Computed values

Q: What does HISS give for Si dangling bond back-bonded to two Si and one O near the interface of the Hf0.5Zr0.5O2/SiO2/Si(001) stack (0.5 Å inside the Si from interface 4, where its bottom (001) surface meets SiO2) (remark: one site in one model; the same calculation in HSE06 failed its lab check)?
A: The transition level above valence band of Si (+1/0) is 0.36 eV.

Task: estimate the PBE0-D3(BJ)//ωB97X-D3(BJ) result for gaseous ZrH2⁻ (doublet, anion of: zirconium dihydride).
Answer: electronic energy of the quartet relative to the doublet 0.04 eV

Q: What does LAK give for V_O in TiN(001)/a-HfO2/TiN(001) with 5.2 additional O/nm² (interface #2, 4.2 Å from the electrode's outermost atomic layer, in amorphous HfO2, CN = 4 (Hf), 8.6×10¹³/cm²) (remark: one site in one model; the defect moves or rebonds away from this site; includes another atom's leaving its site; HSE06 and r2SCAN ended in different structures)?
A: The number of Bader electrons that the electrode gains from the defect is 0.66.

Q: What does B2GP-PLYP-D3(BJ)//ωB97X-D3(BJ) give for the gas-phase dissociative electron attachment e⁻ + iPr-amd → (CH3)2CHNC(CH3)NC(CH3)2 + H⁻ (parent molecule: the neutral radical of the N,N'-diisopropylacetamidinato ligand) (remark: not checked against measurements)?
A: The thermochemical threshold energy at 0 K is 0.64 eV.

Q: What does HSE06-D3(BJ)//r2SCAN+rVV10 with a ωB97M-V cluster correction give for the reaction SnCl2(g) → SnCl2* (addition to dangling bonds; the Sn atom bridges the two sites) at two bonded surface atoms (bare Si and bare Si) on Si(110) with H termination away from the reaction site (1.25 nm² surface cell) (remark: r2SCAN+rVV10 missed its lab check on barriers; a barrierless path may exist; a lower path may exist)?
A: The activation barrier (from the adsorbed state) is 0.20 eV, the transition-state energy (relative to the separated reactants) is -0.80 eV and the reverse barrier is 0.30 eV.

Task: estimate the transition-state theory on HSE06-D3(BJ)//r2SCAN+rVV10 result for the reaction C3H9Si* + H2 → C3H10Si + H* at a full inhibitor layer of (diethylamino)trimethylsilane (bound by SiMe3(NEt2) + H* → SiC3H9* + C4H11N; 0.7 per nm²) on amorphous SiO2 with a methylated surface, used as a model of SiOCH, having 2.8 Si-CH3 and 1.4 OH per square nanometer (10 Pa gas pressure, 1.45 nm² cell) (remark: r2SCAN+rVV10 missed its lab check on layers' densities and losses; one patch of a glass that a learned potential made; the slab may have a lower form).
Answer: log10 of the net rate per site in s⁻¹, ignoring competing reactions (150 °C) -28.1, log10 of the net rate per site in s⁻¹, ignoring competing reactions (250 °C) -22.2, log10 of the net rate per site in s⁻¹, ignoring competing reactions (350 °C) -18.2 and log10 of the net rate per site in s⁻¹, ignoring competing reactions (450 °C) -15.3

Q: What does rev-vdW-DF2 give for SiN(ads) on NiSi(111) with Ni/Si termination (remark: this method missed its lab check)?
A: The formation energy (against NH3(g), SiH4(g) and H2(g)) is -0.25 eV.

Q: What does PBE0-D3(BJ)//ωB97X-D3(BJ) give for the gas-phase reaction RuCp2 + C6H5OH → Ru(OC6H5)Cp + CpH (second reactant: a molecular model of a phenolic hydroxyl; surface modeled: an oxidised carbon mask, or a resist) (remark: not checked against measurements; the new group bends back onto the metal, which a surface may not allow)?
A: The reaction enthalpy at 298 K is 230.2 kJ/mol.

Q: What does r2SCAN with half a core hole give for an O atom (neighbours In at 2.11 Å (which has 6 O), In at 2.12 Å (6 O), In at 2.21 Å (6 O)) in amorphous In-Ga-Zn oxide (In:Ga:Zn = 5:1:3) (defect-free, quenched sample 1, 1 eV broadening, energy scale calibrated to ZnO's measured peak) (remark: not checked against measurements; a learned potential made the glass)?
A: The peak cross-section of the O K-edge absorption (1st of 4 peaks) is 1.01 Mb, the peak cross-section of the O K-edge absorption (2nd of 4 peaks) is 0.91 Mb, the peak cross-section of the O K-edge absorption (3rd of 4 peaks) is 0.49 Mb and the peak cross-section of the O K-edge absorption (4th of 4 peaks) is 0.51 Mb.

Q: What does transition-state theory on r2SCAN+rVV10 give for stepped Mo(110) with a single Mo adatom and a close-packed step having Si at every second edge position (remark: this method missed its lab check on barriers; the adatom is metastable, as it's lower once it enters or rearranges the surface; the slab's magnetism may be an artefact; the added element's arrangement is assumed)?
A: The rate per path of descending the step by a hop (25 °C) is 2.8e-15 s⁻¹, the rate per path of descending the step by a hop (100 °C) is 8e-10 s⁻¹, the rate per path of descending the step by a hop (250 °C) is 0.0014 s⁻¹ and the rate per path of descending the step by a hop (400 °C) is 3.8 s⁻¹.

Q: What does PBE0-D3(BJ)/SMD//B3LYP-D4 give for the aqueous cleavage of the Ge-H bond of GeH(GeH3)F-H (a cluster model of germanium) by water (3 further explicit waters, in pure water, associative path) (remark: this method missed its lab check; the change with temperature is unreliable; ωB97M-V's barriers for Ge and SiGe are far above those from measured etch rates)?
A: The log10 of the Eyring rate per bond in s⁻¹ (80 °C, in pure water) is -7.5 and the log10 of the Eyring rate per bond in s⁻¹ (160 °C, in pure water) is -5.3.

Q: What does HSE06 on r2SCAN geometries give for a Zn atom (bonded to 4 O at 1.92 to 2.15 Å) in a-InGaZnO4 model prepared by cooling at 270 K/ps (quenched sample no. 1, free of defects) (remark: such values missed their lab check; a learned potential made the glass)?
A: The quadrupole coupling C_Q of ⁶⁷Zn is 27.9 MHz.

Task: estimate the PBE0-D3(BJ)//ωB97X-D3(BJ) result for electron-impact ion-pair formation from gas-phase (SiCl3)2O giving rearranged SiCl3OSiCl2⁺ and Cl⁻ (parent molecule: hexachlorodisiloxane) (remark: not checked against measurements).
Answer: thermochemical threshold energy at 0 K 8.35 eV

Q: What does r2SCAN + transition-state theory with r2SCAN vibrations give for the Si vacancy on Si-terminated fluorite NiSi2(311) (unreconstructed, termination with the lowest surface energy) (remark: this method missed its lab check on pure metals' adatoms; a lower form of the defect may exist; this ideal face wouldn't be stable in equilibrium)?
A: The log10 of the defect's own diffusion coefficient in cm²/s at 300 °C (across [0-11]) is -12.1.

Q: What does r2SCAN give for antipolar orthorhombic (Pbca) HfO2 with Ca on 6.25% of the cation sites and Mo on 6.25% of the cation sites (stress-free, one quasi-random Hf28Ca2Mo2O64 cell) (remark: not checked against measurements)?
A: The energy relative to the polar Pca21 phase is -10.7 meV per formula unit.

Q: What does r2SCAN give for an interstitial O atom in a stack of amorphous SiO2 between two Mo(110) electrodes, with 1.8 excess O atoms per nm² (1.2 Å from the outermost atomic plane of the electrode at interface 1, 8.9×10¹³ cm⁻²) (remark: one site in one model; not checked against measurements)?
A: The formation energy at the electrode's Fermi level (against O2 molecules) is -4.13 eV.

Q: What does LAK ΔSCF on r2SCAN geometries give for a Ga atom (with a share of the trapped electrons; neighbours O at 1.97, 1.98, 1.99 and 2.05 Å; nearest metal Ga at 2.64 Å; 1.64 Å from the defect) at an O vacancy (charge 0; the missing O was bonded to 3 Ga; nearest metals Ga at 1.6 Å, Ga at 1.6 Å, Ga at 2.3 Å, Ga at 3.3 Å and Ga at 3.7 Å) in amorphous Ga-Zn-O with Ga:Zn = 5:1 (remark: not checked against measurements; a learned potential made the glass)?
A: The core-level Ga 2p binding-energy shift (relative to its element's mean in the defect-free film) is -0.04 eV.

Q: What does optB88-vdW//rev-vdW-DF2 give for the reaction OCHNCHC(O)O* → OCHNCHCO* + O* on Cu(111) (remark: not checked against measurements)?
A: The reaction energy (each species adsorbed separately) is 0.69 eV.

Task: estimate the B3LYP-D4/C-PCM with no outer waters result for [Se(OH)3]⁺ in aqueous solution (trigonal pyramid, spin singlet).
Answer: O-H bond length of the most positive H 0.981 Å, zero-point energy 107.8 kJ/mol, harmonic wavenumber of the symmetric stretch of the bonds to Se 724 cm-1 and coordination number of Se 3

Task: estimate the ωB97M-V//r2SCAN+rVV10 result for Si(CH3)3Cl/InP(110) (clean surface) (molecular adsorption, coverage 0.68 nm⁻²) (remark: the same calculation in r2SCAN+rVV10 missed its lab check).
Answer: adsorption energy (negative if bound) -0.77 eV

Q: What does HISS give for substitutional germanium (Ge_Ga) near the interface in an amorphous SiO2-on-InGaZnO4 stack, both layers amorphous (depth in a-InGaZnO4 = 2.5 Å, relative to interface 1) (remark: one site in one model; shallow levels aren't counted)?
A: The stable charge across the gap of amorphous InGaZnO4 is 1 e.

Q: What does B2GP-PLYP-D3(BJ)//ωB97X-D3(BJ) give for the gas-phase dissociative ionization e⁻ + GaCl(NEt2) → Ga(NEt2) + Cl⁺ + 2 e⁻ (remark: not checked against measurements)?
A: The thermochemical threshold energy at 0 K is 15.36 eV.

Q: What does scalar-relativistic MP2 give for the Br + Sn system (two neutral atoms in free space) (energies in the center-of-mass system, collision at zero impact parameter, lowest state found) (remark: not checked against measurements)?
A: The distance of closest approach (at 1 eV) is 1.918 Å, the distance of closest approach (at 3 eV) is 1.843 Å, the distance of closest approach (at 10 eV) is 1.679 Å, the distance of closest approach (at 30 eV) is 1.455 Å, the distance of closest approach (at 100 eV) is 1.166 Å and the distance of closest approach (at 300 eV) is 0.918 Å.

Task: estimate the PBE0-D3(BJ)//ωB97X-D3(BJ) result for the gas-phase dissociative electron attachment e⁻ + TiCl(OEt) → Ti(OEt)⁻ + Cl (remark: not checked against measurements).
Answer: thermochemical threshold energy at 0 K 4.61 eV